At the HSE level, In5BN6 (P3m1) shows a computed band gap of 0.78 eV.
At the DFT-LDA level, Ni2O2Se (I41md) (at 4.5 GPa) shows a magnetic moment of 0.40 μB per atom.
According to MACE-MPA-0 (machine-learned potential), CaCu2O2 (calcium copper oxide) (I41/amd) has a volume of 13.6 Å³ per atom.
According to MACE-MPA-0 (machine-learned potential), Mg7Ta intermetallic (Fm-3m) (+2% strain applied along the [001] axis) has a volume of 21.1 Å³ per atom.